Computed values

compound & system & method & remark & result \\
\hline
amorphous In-Ga-Zn oxide (In:Ga:Zn = 3:2:1) & O atom (bonded to 1 In and 2 Ga at 1.91 to 2.29 Å), defect-free, quenched sample 4 & r2SCAN with semicore states & such values missed their lab check; a learned potential made the glass; the sign means little, as η is near 1 & nuclear quadrupole coupling constant C_Q of ¹⁷O -4.48 MHz \\
amorphous In-Zn mixed oxide with a molar In-to-Zn ratio of 2:1 & O atom (bonded to 2 In and 2 Zn; to 2 In and 1 Zn without the defect; 2.70 Å from the defect) at an O vacancy holding one H (charge -1; as H on metal; the missing O was bonded to 3 In; nearest metals In at 1.7 Å, In at 1.9 Å, In at 2.2 Å, In at 3.3 Å and In at 3.7 Å) & HSE06 on r2SCAN geometries & such values missed their lab check; a learned potential made the glass; it may ionize in a larger cell; metals trap two of the electrons, and in HSE06 such forms are almost never as stable as charge +1 & nuclear quadrupole coupling constant C_Q of ¹⁷O -2.64 MHz \\
amorphous Ga-Zn mixed oxide with a molar Ga-to-Zn ratio of 1:2 & O atom (bonded to 1 Ga and 2 Zn; 3.56 Å from the defect) at interstitial H (charge -1; as a hydroxyl; nearest metals Ga at 2.4 Å, Zn at 2.4 Å, Zn at 2.5 Å, Zn at 2.6 Å and Zn at 2.7 Å) & r2SCAN & such values missed their lab check; a learned potential made the glass; metals trap two of the electrons, and in HSE06 such forms are almost never as stable as charge +1 & nuclear quadrupole coupling constant C_Q of ¹⁷O 5.52 MHz; electric-field-gradient (EFG) asymmetry η 0.25 \\
amorphous oxide with a metal composition of In:Ga:Zn = 2:1:1 & O atom (bonded to 3 In and 1 Ga; 3.88 Å from the defect) at interstitial H (charge +1; as a hydroxyl; nearest metals In at 2.5 Å, In at 2.5 Å, Ga at 2.5 Å, Ga at 2.5 Å and In at 2.9 Å) & r2SCAN & such values missed their lab check; a learned potential made the glass & nuclear quadrupole coupling constant C_Q of ¹⁷O 1.48 MHz; electric-field-gradient (EFG) asymmetry η 0.85 \\
amorphous Ga-Zn mixed oxide with a molar Ga-to-Zn ratio of 2:1 & O atom (bonded to 3 Ga; 2.57 Å from the defect) at interstitial H (charge -1; as H on metal; nearest metals Ga at 1.5 Å, Ga at 2.5 Å, Ga at 2.8 Å, Ga at 3.0 Å and Ga at 3.1 Å) & LAK on r2SCAN geometries & such values missed their lab check; a learned potential made the glass; usually not the lowest form at this charge & nuclear quadrupole coupling constant C_Q of ¹⁷O 5.30 MHz \\
amorphous In-Ga mixed oxide with a molar In-to-Ga ratio of 1:1 & O atom (bonded to 3 In at 2.04 to 2.11 Å), quenched, defect-free, sample ID 5 & LAK on r2SCAN geometries & such values missed their lab check; a learned potential made the glass & nuclear quadrupole coupling constant C_Q of ¹⁷O 3.65 MHz \\
amorphous oxide with a metal composition of In:Ga:Zn = 3:1:2 & O atom (bonded to 1 In, 1 Ga and 1 Zn; 3.23 Å from the defect) at interstitial H (charge -1; as a hydroxyl; nearest metals Ga at 2.4 Å, Ga at 2.5 Å, In at 2.6 Å, In at 2.7 Å and Zn at 3.2 Å) & r2SCAN & such values missed their lab check; a learned potential made the glass; it may ionize in a larger cell; metals trap two of the electrons, and in HSE06 such forms are almost never as stable as charge +1 & nuclear quadrupole coupling constant C_Q of ¹⁷O 5.22 MHz; electric-field-gradient (EFG) asymmetry η 0.76 \\
amorphous In-Zn mixed oxide with a molar In-to-Zn ratio of 1:1 & O atom (bonded to 2 In and 2 Zn; 3.90 Å from the defect) at interstitial H (charge -1; as a hydroxyl; nearest metals In at 2.6 Å, Zn at 2.6 Å, In at 2.6 Å, In at 2.9 Å and Zn at 2.9 Å) & r2SCAN & such values missed their lab check; a learned potential made the glass; metals trap two of the electrons, and in HSE06 such forms are almost never as stable as charge +1; includes a lasting rearrangement of the glass; the sign means little, as η is near 1 & nuclear quadrupole coupling constant C_Q of ¹⁷O -3.24 MHz; electric-field-gradient (EFG) asymmetry η 0.90 \\
amorphous In2O3 & O atom (bonded to 4 In at 2.10 to 2.31 Å) (the lower in coupling of 2 such), defect-free, quenched sample 5 & r2SCAN with semicore states & such values missed their lab check; a learned potential made the glass & nuclear quadrupole coupling constant C_Q of ¹⁷O 2.43 MHz \\
amorphous oxide with a metal composition of In:Ga:Zn = 1:4:1 & O atom (bonded to 1 In, 1 Ga and 1 Zn; 2.86 Å from the defect) at an O vacancy holding one H (charge +1; as H on metal; the missing O was bonded to 1 In and 2 Ga; nearest metals Ga at 2.0 Å, In at 2.1 Å, Ga at 2.2 Å, Ga at 3.1 Å and In at 3.6 Å) & LAK on r2SCAN geometries & such values missed their lab check; a learned potential made the glass & nuclear quadrupole coupling constant C_Q of ¹⁷O 4.69 MHz \\
amorphous In-Zn mixed oxide with a molar In-to-Zn ratio of 1:3 & O atom (bonded to 4 Zn; 2.87 Å from the defect) at interstitial H (charge -1; as H on metal; nearest metals Zn at 1.6 Å, In at 1.9 Å, Zn at 2.4 Å, Zn at 3.1 Å and Zn at 3.4 Å) & r2SCAN & such values missed their lab check; a learned potential made the glass; usually not the lowest form at this charge & nuclear quadrupole coupling constant C_Q of ¹⁷O 3.05 MHz; electric-field-gradient (EFG) asymmetry η 0.13 \\
amorphous oxide with a metal composition of In:Ga:Zn = 2:1:2 & O atom (bonded to 3 In and 1 Zn; 3.19 Å from the defect) at an O vacancy (charge 0; the missing O was bonded to 2 In and 1 Zn; nearest metals In at 1.7 Å, In at 1.9 Å, Zn at 2.0 Å, Zn at 2.9 Å and Ga at 3.6 Å) & LAK on r2SCAN geometries & such values missed their lab check; a learned potential made the glass & nuclear quadrupole coupling constant C_Q of ¹⁷O 1.97 MHz \\